Relaxed structures from a DFT study of Ta on Al's site in AlN (P63mc)

They can include metastable forms, forms that only their symmetry keeps from distorting, and reference structures, such as a clean host or a free molecule. Many lattices were held, and may come from another functional. Learned potentials proposed many of the starting structures, and made any amorphous part.

A supercell with the defect (79 Al, 80 N and 1 Ta atoms, charge -1, net moment 1 μB), relaxed in HSE06:
160
Lattice="-12.4285 0 0 6.2142 -5.3817 9.9579 -1.5536 13.4542 0" pbc="T T T"
Al -12.43 1.797 0.004
Al -9.321 1.799 0.006
Al -6.205 1.8 0.009
Al -10.877 4.483 0.002
Al -7.766 4.481 0.002
Al -4.658 4.493 0.009
Al -12.431 7.167 0.005
Al -9.322 7.166 0.005
Al -6.213 7.175 0.005
Al -3.112 7.175 0.008
Al -7.77 9.866 0.001
Al -4.66 9.867 0.001
Al -1.555 9.865 0.005
Al -6.207 12.561 0.01
Al -3.104 12.559 0.006
N -10.874 -0.894 1.883
N -7.764 -0.892 1.886
N -4.654 -0.895 1.909
N -1.553 -0.896 1.904
N -9.322 1.799 1.905
N -6.206 1.796 1.903
N -3.106 1.789 1.892
N -0.003 1.798 1.904
N -10.877 4.481 1.903
N -7.769 4.481 1.895
N -4.659 4.493 1.909
N -1.552 4.481 1.89
N -9.324 7.17 1.9
N -6.215 7.176 1.902
N -3.113 7.172 1.908
N 0.002 7.17 1.898
N -10.876 9.861 1.888
N -7.769 9.868 1.899
N -4.659 9.869 1.896
N -1.554 9.865 1.901
Al -10.875 0.894 2.48
Al -7.766 0.896 2.479
Al -4.657 0.899 2.496
Al -1.553 0.897 2.491
Al -9.321 3.59 2.496
Al -6.214 3.589 2.493
Al -3.102 3.584 2.482
Al -0.005 3.591 2.501
Al -10.876 6.276 2.493
Al -7.771 6.275 2.486
Al -4.668 6.284 2.526
Al -1.551 6.274 2.482
Al -9.325 8.97 2.481
Al -6.215 8.976 2.484
Al -3.107 8.972 2.492
Al 0.003 8.968 2.481
Al -10.873 11.66 2.462
Al -7.772 11.665 2.48
Al -4.657 11.658 2.496
Al -1.546 11.662 2.479
N -9.323 -1.793 4.375
N -6.218 -1.785 4.383
N -3.104 -1.797 4.396
N 0.005 -1.791 4.381
N -7.772 0.898 4.382
N -4.66 0.896 4.395
N -1.549 0.89 4.389
N 1.551 0.902 4.384
N -9.321 3.592 4.396
N -6.217 3.581 4.376
N -3.089 3.561 4.362
N -0.012 3.596 4.402
N -7.789 6.272 4.372
N -4.694 6.298 4.427
N -1.527 6.275 4.362
N 1.554 6.277 4.387
N -9.322 8.97 4.387
N -6.22 8.996 4.371
N -3.102 8.976 4.375
N 0.001 8.969 4.387
Al -7.773 -0.895 4.969
Al -4.661 -0.901 4.977
Al -1.548 -0.903 4.977
Al 1.556 -0.894 4.969
Al -9.321 1.797 4.972
Al -6.218 1.794 4.981
Al -3.102 1.786 4.984
Al -0.003 1.799 4.977
Al -4.627 4.448 4.988
Al -7.753 4.489 4.983
Al -1.589 4.505 4.999
Al 1.548 4.486 4.981
Al -9.326 7.174 4.98
Al -6.265 7.206 4.972
Al -3.061 7.165 4.988
Al 0.004 7.175 4.98
Al -7.771 9.876 4.977
Al -4.656 9.851 4.982
Al -1.553 9.867 4.978
Al 1.553 9.869 4.972
N -6.403 7.29 6.838
N -6.235 -3.551 6.876
N -3.107 -3.583 6.887
N 3.108 -3.585 6.875
N 0.035 -3.535 6.878
N -7.784 -0.903 6.873
N -4.663 -0.9 6.878
N -1.544 -0.905 6.881
N 1.564 -0.88 6.873
N -6.247 1.737 6.88
N -3.083 1.747 6.882
N 0.001 1.793 6.881
N 3.103 1.797 6.876
N -4.691 4.187 6.853
N -7.772 4.483 6.888
N -1.558 4.485 6.902
N 1.551 4.482 6.885
N -9.349 7.177 6.879
N 0.038 7.176 6.878
N -2.873 7.35 6.853
Ta -4.589 6.233 7.028
Al -6.225 -1.778 7.466
Al -3.108 -1.789 7.466
Al 0.02 -1.771 7.472
Al 3.102 -1.798 7.464
Al -7.79 0.876 7.471
Al -4.663 0.894 7.464
Al -1.541 0.88 7.473
Al 1.556 0.905 7.467
Al -6.261 3.514 7.496
Al -3.091 3.533 7.493
Al -0.001 3.586 7.474
Al 3.102 3.588 7.469
Al -7.805 6.287 7.485
Al -1.505 6.29 7.494
Al 1.557 6.277 7.475
Al -6.243 9.008 7.483
Al -3.066 9.048 7.497
Al 0.002 8.969 7.462
Al 3.108 8.971 7.461
N -4.648 6.272 9.347
N -4.662 -4.469 9.379
N -1.546 -4.459 9.389
N 1.556 -4.485 9.367
N 4.662 -4.484 9.367
N -6.217 -1.789 9.368
N -3.108 -1.788 9.368
N 0.008 -1.785 9.374
N 3.103 -1.794 9.368
N -4.663 0.893 9.367
N -1.548 0.892 9.374
N 1.554 0.899 9.367
N 4.651 0.892 9.373
N -6.23 3.571 9.387
N -3.097 3.569 9.384
N 0.003 3.585 9.374
N 3.104 3.585 9.371
N -7.776 6.275 9.379
N -1.533 6.279 9.386
N 1.557 6.279 9.376
Al -4.658 4.499 9.921
Al -6.189 7.163 9.913
Al -3.119 7.167 9.92
Al 3.108 -3.59 9.953
Al 4.658 -0.9 9.957
